Simulation summary

With r2SCAN+D3(BJ)-ATM, we obtain for a neutral selenium vacancy defect in monoclinic ordered MoS1.5Se0.5 (space group Pm, monoclinic) (36-atom cell, from the pure elements) a formation energy E_f of 2.71 eV. With PET-OMat-S (machine-learned potential), we obtain for a neutral H interstitial in PbGeC2 (space group P-4m2) (32-atom cell, from the pure elements) a formation energy E_f of 0.71 eV. Calculations on a neutral potassium vacancy defect (next to 8 K) in cubic K3Sb (32-atom cell, K-rich) with DFT (PBE) (remark: doubtful: it includes the strain energy of another functional's geometry) yield a formation energy E_f of 0.45 eV. Calculations on a neutral Ge vacancy in GeSi7 (space group Pm) (32-atom cell, Ge-rich) with DFT-LDA (remark: doubtful: it includes the strain energy of another functional's geometry) yield a formation energy E_f of 3.69 eV. With DFT (PBEsol), we obtain for a neutral tellurium self-interstitial in WC-type ZrTe (36-atom cell, Te-rich) (remark: doubtful) a formation energy E_f of 5.08 eV. With DFT-LDA, we obtain for a neutral Sn-on-Ge antisite (site 1 of 4) in SnGe4SeTe4 (space group Cm) (30-atom cell, from the pure elements) (remark: doubtful: it includes the strain energy of another functional's geometry) a formation energy E_f of -0.37 eV. With SevenNet-l3i5+D3(BJ) (machine-learned potential), we obtain for a neutral arsenic antisite on the gallium site in CuPt-ordered Ga0.5Al0.5As (28-atom cell, from the pure elements) a formation energy E_f of 1.16 eV. With DFT (PBEsol), we obtain for a neutral Pb-on-Te antisite (site 2 of 3) in PbGe3Te4 (space group Cm) (24-atom cell, from the pure elements) a formation energy E_f of 1.57 eV. Calculations on a neutral phosphorus vacancy defect (next to 3 Al and 1 Ga) in orthorhombic ordered Al0.875Ga0.125P0.5As0.5 (space group Pmm2, orthorhombic) (32-atom cell, from the pure elements) with SevenNet-l3i5+D3(BJ) (machine-learned potential) yield a formation energy E_f of 3.60 eV. Calculations on a neutral aluminum vacancy defect (site 1 of 2) in trigonal Ga2AlAs3 (space group P3m1, trigonal) (36-atom cell, from the pure elements) with DFT (PBE) (remark: doubtful) yield a formation energy E_f of 3.71 eV. With r2SCAN meta-GGA, we obtain for a neutral carbon vacancy defect (site 2 of 3) in trigonal SnSi5C6 (space group P31m, trigonal) (36-atom cell, from the pure elements) a formation energy E_f of 5.46 eV. With MACE-MPA-0 (machine-learned potential), we obtain for neutral oxygen at an interstitial site in trigonal MgGeN2 (space group P3m1, trigonal) (under +1.6% of biaxial strain in the (0001) plane (on the ordered crystal's own axes), 36-atom cell, from the pure elements) a formation energy E_f of -0.02 eV. Calculations on a neutral oxygen vacancy defect (site 7 of 8) in monoclinic ordered MgIn0.5Al1.5O4 (space group Cm, monoclinic) (56-atom cell, from the pure elements) with PBE+D3(BJ) (remark: doubtful: it includes the strain energy of another functional's geometry) yield a formation energy E_f of 6.43 eV. With MS2, we obtain for a neutral aluminum vacancy defect (next to 4 As) in trigonal Al3As2Sb (space group P3m1, trigonal) (24-atom cell, from the pure elements) (remark: doubtful: it includes the strain energy of another functional's geometry) a formation energy E_f of 4.16 eV. Calculations on a neutral Se vacancy (site 2 of 3) in Mg2Zn4Se3Te3 (space group P3m1) (36-atom cell, from the pure elements) with PBE+D3 (remark: doubtful: it includes the strain energy of another functional's geometry) yield a formation energy E_f of 3.39 eV. Calculations on a neutral germanium antisite on the silicon site (site 3 of 3) in monoclinic ordered TiSi0.75Ge0.25 (space group P2/m, monoclinic) (32-atom cell, from the pure elements) with DFT (PBEsol) yield a formation energy E_f of 0.19 eV.